According to r2SCAN, orthorhombic Y$_{7}$Rh$_{2}$Pd$_{2}$ [Imm2, no. 44] has a mean Bader basin volume V$_{Bader}$ of Y of 18.9 Å^3, a mean Bader basin volume V$_{Bader}$ of Rh of 36.9 Å^3 and a mean Bader basin volume V$_{Bader}$ of Pd of 34.7 Å^3.

According to r2SCAN, CaY2Ga9 [P4/mmm] has a mean Bader basin volume V$_{Bader}$ of Ca of 12.7 Å^3, a mean Bader basin volume V$_{Bader}$ of Y of 15.3 Å^3 and a mean Bader basin volume V$_{Bader}$ of Ga of 21.0 Å^3.

According to r2SCAN+U+rVV10, tetragonal NiOBr [P4/nmm, no. 129] has a mean Bader basin volume V$_{Bader}$ of Ni of 8.7 Å^3, a mean Bader basin volume V$_{Bader}$ of O of 10.7 Å^3 and a mean Bader basin volume V$_{Bader}$ of Br of 25.5 Å^3.

According to r2SCAN, tetragonal NbRh$_{3}$Ga$_{2}$ [P4/mmm, no. 123] has a mean Bader basin volume V$_{Bader}$ of Nb of 13.8 Å^3, a mean Bader basin volume V$_{Bader}$ of Rh of 16.7 Å^3 and a mean Bader basin volume V$_{Bader}$ of Ga of 10.7 Å^3.

At the r2SCAN level, orthorhombic Pt$_{3}$InO$_{6}$ [Cmmm, no. 65] shows a mean Bader basin volume V$_{Bader}$ of Pt of 15.4 Å^3, a mean Bader basin volume V$_{Bader}$ of In of 12.1 Å^3 and a mean Bader basin volume V$_{Bader}$ of O of 10.1 Å^3.

According to r2SCAN+rVV10, Rb2NbTe2S [P-1] has a mean Bader basin volume V$_{Bader}$ of Rb of 30.5 Å^3, a mean Bader basin volume V$_{Bader}$ of Nb of 17.3 Å^3, a mean Bader basin volume V$_{Bader}$ of Te of 58.6 Å^3 and a mean Bader basin volume V$_{Bader}$ of S of 35.7 Å^3.

At the r2SCAN level, tetragonal Co9Si4Sm [I4/mcm, No. 140] shows a mean Bader basin volume V$_{Bader}$ of Sm of 16.7 Å^3, a mean Bader basin volume V$_{Bader}$ of Co of 11.6 Å^3 and a mean Bader basin volume V$_{Bader}$ of Si of 12.2 Å^3.

At the r2SCAN level, tetragonal YGa$_{2}$Al$_{2}$ [I4/mmm, no. 139] shows a mean Bader basin volume V$_{Bader}$ of Y of 17.1 Å^3, a mean Bader basin volume V$_{Bader}$ of Ga of 27.3 Å^3 and a mean Bader basin volume V$_{Bader}$ of Al of 11.3 Å^3.

At the r2SCAN level, Ni2Ru3Rh6 [P-1] shows a mean Bader basin volume V$_{Bader}$ of Ni of 10.6 Å^3, a mean Bader basin volume V$_{Bader}$ of Ru of 13.4 Å^3 and a mean Bader basin volume V$_{Bader}$ of Rh of 13.9 Å^3.

At the r2SCAN level, tetragonal FeCoRh$_{2}$ [P4/mmm, no. 123] shows a mean Bader basin volume V$_{Bader}$ of Fe of 10.2 Å^3, a mean Bader basin volume V$_{Bader}$ of Co of 10.5 Å^3 and a mean Bader basin volume V$_{Bader}$ of Rh of 16.0 Å^3.

According to r2SCAN, Sc3MgO [Cm] has a mean Bader basin volume V$_{Bader}$ of Sc of 20.4 Å^3, a mean Bader basin volume V$_{Bader}$ of Mg of 13.2 Å^3 and a mean Bader basin volume V$_{Bader}$ of O of 13.2 Å^3.

At the r2SCAN level, hexagonal Mg$_{6}$CoTe$_{2}$ [P-62m, no. 189] shows a mean Bader basin volume V$_{Bader}$ of Mg of 8.0 Å^3, a mean Bader basin volume V$_{Bader}$ of Co of 54.1 Å^3 and a mean Bader basin volume V$_{Bader}$ of Te of 49.2 Å^3.